DFT results

ZnO (zinc monoxide) [No. 186], Sc replacing Zn at the I_2 fault, (0001) plane,, charge state +1 by PBEsol on r2SCAN geometries (remark: not checked against measurements) => dopant segregation energy at the site closest to the fault plane, taken from the side of the polar fault with the lower dopant energy, negative values meaning segregation is favored 0.139 eV, dopant segregation energy at the most favorable site near the fault, taken from the side of the polar fault with the lower dopant energy, negative values meaning segregation is favored 0.010 eV
Ta [Im-3m], Os on Ta's site at the top of the slip by 1/2[1-11] on (110) by r²SCAN (remark: not checked against measurements) => E_seg at the site nearest the fault plane, negative for binding 0.335 eV, minimum segregation energy among sites near the fault, negative if attractive 0.014 eV, change in fault energy per 1% of sites, estimated for a dilute random solid solution 20.6 mJ/m²
MoSi₂ (moly disilicide) [No. 139], Si-site S at a (110) planar stacking fault (SF), 1/4[11̄1] translation across the fault plane by PBEsol on r2SCAN geometries (remark: not checked against measurements) => E_seg at the site nearest the fault plane, negative for binding 0.422 eV, minimum segregation energy among sites near the fault, negative if attractive 0.059 eV
TiN (titanium(III) nitride) [No. 225], Ti-site Ga at the energy barrier top for 1/2[11̄0] shear on (110) by RPBE on r2SCAN geometries (remark: not checked against measurements; the reference site may not be converged) => E_seg at the site nearest the fault plane, negative for binding -0.336 eV
SiC (carborundum) [No. 186], Sc_Si at the (4,1) SF on (0001), 4H, Zhdanov sequence towards the Si face, q = -1 by r2SCAN (VASP) (remark: not checked against measurements; uncertain by about 0.005 eV from the potential step across the fault) => energy change on moving the guest from a bulk cubic site on its lower-energy side of the polar fault to the site nearest the fault plane (negative if bound) 0.218 eV, energy change on moving the guest from a bulk cubic site on its lower-energy side of the polar fault to the lowest-energy site near the fault (negative if bound) 0.089 eV
TiSi₂ (titanium disilicide) [No. 70], Si-site P at a (001) planar stacking fault (SF), 1/4[110] shift, indexed in the cell with c > a > b by PBEsol on r2SCAN geometries (remark: not checked against measurements) => E_seg at the site nearest the fault plane, negative for binding -0.050 eV
InAs (indium monoarsenide) [No. 216], substitutional As solute on the In site at a coherent (111) twin boundary, rotational twin, charge state 0 by HSE06 on r2SCAN geometries (remark: not checked against measurements) => E_seg at the site nearest the fault plane, negative for binding -0.016 eV, minimum segregation energy among sites near the fault, negative if attractive -0.045 eV
Hf_Co in CoSi(100) (Co/Si-terminated, site depth 0.1 Å) by r2SCAN+rVV10 on rescaled rev-vdW-DF2 geometries (remark: the same calculation in rev-vdW-DF2 missed its lab check on pure metals; the slab may have a lower magnetic state) => segregation energy E_seg with respect to the same type of site at a depth of 4.3 Å (negative if this site is favoured) -2.34 eV
RuAl (ruthenium monoaluminide) [No. 221], Cr substituting for Ru at the (110) antiphase boundary, shift vector 1/2[11̄1], laterally offset from the ideal fault structure by RPBE on r2SCAN geometries (remark: not checked against measurements) => E_seg at the site nearest the fault plane, negative for binding -0.012 eV, minimum segregation energy among sites near the fault, negative if attractive -0.033 eV
Mo (molybdenum) [No. 229], substitutional Ni solute on the Mo site at a coherent (112) twin boundary by PBEsol on r2SCAN geometries (remark: not checked against measurements) => E_seg at the site nearest the fault plane, negative for binding -0.216 eV, minimum segregation energy among sites near the fault, negative if attractive -0.464 eV
Ru (elemental ruthenium) [No. 194], Cr replacing Ru at the I_2 fault, (0001) plane, by PBEsol on r2SCAN geometries (remark: not checked against measurements; this method finds another magnetic state) => E_seg at the site nearest the fault plane, negative for binding 0.115 eV
Cu (copper) [No. 225], Cu-site Pb at the energy barrier top for 1/2[11̄0] shear on (110) by PBEsol on r2SCAN geometries (remark: not checked against measurements) => E_seg at the site nearest the fault plane, negative for binding -0.356 eV
GaN (gallium mononitride) [No. 186], yttrium on the gallium site at the (101̄0) inversion domain boundary (IDB*), charge state 0 by HSE06 on r2SCAN geometries (remark: not checked against measurements) => E_seg at the site nearest the fault plane, negative for binding -0.134 eV
AlN (aluminium nitride) [No. 186], interstitial helium atom at an I₁-type stacking fault on (0001), charge state 0 by r²SCAN (remark: not checked against measurements) => ΔE_seg, most favourable site in the fault, negative values favouring segregation 0.323 eV, minimum segregation energy among sites near the fault, negative if attractive -0.005 eV
Al (aluminium) [No. 225], Al-site Ag at the energy barrier top for 1/6[112̄] shear on (111) by r²SCAN (remark: not checked against measurements) => E_seg at the site nearest the fault plane, negative for binding -0.028 eV, change in fault energy per 1% of sites, estimated for a dilute random solid solution -0.4 mJ/m²
one germanium atom incorporated on the nickel sublattice of NiAl at 1.4 Å below the aluminum-terminated (100) face by rev-vdW-DF2 (remark: this method missed its lab check on pure metals; metastable, as the impurity lies over 1 eV lower away from the site; reference state: run without spin, though it may be magnetic) => segregation energy E_seg with respect to the same type of site at a depth of 4.3 Å (negative if this site is favoured) -0.30 eV
InP (indium monophosphide) [No. 216], Cu interstitial at a (110) APB, after shear displacement parallel to the boundary plane, starting from the ideal structure, defect charge q = +1 by PBEsol on r2SCAN geometries (remark: not checked against measurements; the reference site may not be converged) => ΔE_seg, most favourable site in the fault, negative values favouring segregation -0.010 eV, minimum segregation energy among sites near the fault, negative if attractive -0.003 eV
GaAs [F-43m], P on As's site at the extrinsic stacking fault on (111), charge 0 by r2SCAN (VASP) (remark: not checked against measurements) => E_seg at the site nearest the fault plane, negative for binding -0.001 eV
Ge (germanium) [No. 227], iron interstitial at a coherent twin boundary (CTB) lying on (111), charge state 0 by HSE06 on r2SCAN geometries (VASP) (remark: not checked against measurements) => ΔE_seg, most favourable site in the fault, negative values favouring segregation -0.048 eV
Si (elemental silicon) [No. 227], aluminum replacing silicon at the intrinsic stacking fault on the (111) plane, charge state -1 by PBEsol on rescaled r2SCAN geometries (VASP) (remark: not checked against measurements) => E_seg at the site nearest the fault plane, negative for binding -0.050 eV
Au (gold) [No. 225], Au-site Ge at the energy barrier top for 1/6[112̄] shear on (111) by PBEsol on r2SCAN geometries (remark: not checked against measurements) => E_seg at the site nearest the fault plane, negative for binding -0.070 eV
Pt (platinum) [No. 225], substitutional Hf solute on the Pt site at a coherent (111) twin boundary by PBEsol on r2SCAN geometries (remark: not checked against measurements) => E_seg at the site nearest the fault plane, negative for binding -0.041 eV, minimum segregation energy among sites near the fault, negative if attractive -0.099 eV
W [Im-3m], P on W's site at the top of the slip by 1/2[1-11] on (110) by RPBE on r2SCAN geometries (remark: not checked against measurements) => E_seg at the site nearest the fault plane, negative for binding -1.139 eV
TaSi₂ (tantalum disilicide) [No. 180], Ta monovacancy at the (0001) SF, 1/6[21̄1̄0] translation across the fault plane by PBEsol on r2SCAN geometries (remark: not checked against measurements) => E_seg at the site nearest the fault plane, negative for binding 0.604 eV, minimum segregation energy among sites near the fault, negative if attractive 0.253 eV